Computed values

PET-OMat-S (machine-learned potential) gives InScTl2Se4 [P2/m, No. 10] a lowest zone-centre optic mode frequency (negative when imaginary) of 30.86 1/cm.
SevenNet-l3i5 (machine-learned potential) predicts that GdCu2P2 [I4/mmm] has a lowest zone-centre optic mode frequency (negative when imaginary) of 79.76 1/cm.
SevenNet-0 (machine-learned potential) gives LaNi3PtAl6 [Amm2, No. 38] a lowest zone-centre optic mode frequency (negative when imaginary) of 67.35 1/cm.
MACE-MPA-0 (machine-learned potential) predicts that WRh2Ga [I4/mmm, No. 139] has a lowest zone-centre optic mode frequency (negative when imaginary) of 85.86 1/cm.
PET-OMat-S (machine-learned potential) predicts that YIrH6 [R-3m, No. 166] has a lowest zone-centre optic mode frequency (negative when imaginary) of -60.87 1/cm.
PBEsol predicts that Pd5PbGe [P4/mmm, No. 123] has a lowest zone-centre optic mode frequency (negative when imaginary) of 82.93 1/cm.
MACE-MPA-0 (machine-learned potential) gives NbMnRuGa [F-43m, No. 216] a lowest zone-centre optic mode frequency (negative when imaginary) of 207.5 1/cm.
HSE06+D3 predicts that carbonyl sulphide [R3m, No. 160] (at 1 GPa) has a lowest zone-centre optic mode frequency (negative when imaginary) of 110.6 1/cm.
r2SCAN gives Y3NbO7 [Pnma] (on the lattice of La3NbO7) a lowest zone-centre optic mode frequency (negative when imaginary) of -72.99 1/cm, a mean clamped-ion dielectric constant of 4.251 and a directionally averaged long-wavelength refractive index of 2.062.
PBEsol gives IrPt2Cu3 [Pmmm] a lowest zone-centre optic mode frequency (negative when imaginary) of 76.46 1/cm.
r2SCAN gives CoNiAl2 [P4/mmm, No. 123] a lowest zone-centre optic mode frequency (negative when imaginary) of 193.1 1/cm.
r2SCAN predicts that AuTaF6 [P4_2/mcm, No. 132] has a lowest zone-centre optic mode frequency (negative when imaginary) of -38.85 1/cm, a mean clamped-ion dielectric constant of 2.739 and a directionally averaged long-wavelength refractive index of 1.655.